Within DFT-PBEsol, the band of the Si-H stretch of SiH bonded to three Si (2 modes per cell) at the reacting site after the step O-H* + MoO2Cl2 → O-MoO2Cl* + HCl on silicon (100)-(2×1) surface with one OH group and one hydrogen atom per dimer and the groups lined up on one side of the row (lateral cell size 1.2 nm²) (remark: the product may have lower forms) is found to have a mean length of the stretching bonds of 1.504 Å.
The band of the symmetric N-H stretch of weakly hydrogen-bonded NH2 bonded to Si (the higher in wavenumber of 2 such; 3 modes per cell) at the reacting site before the step N-H* + HfCl4 → N-HfCl3* + HCl on low-cristobalite SiO<sub>2</sub>(101) (NH<sub>2</sub> coverage: 4.9 nm⁻²) (lateral cell size 1.6 nm²) was studied in HSE06-D3(BJ) (remark: one of several forms of this termination), where its mean length of the stretching bonds equals 1.013 Å.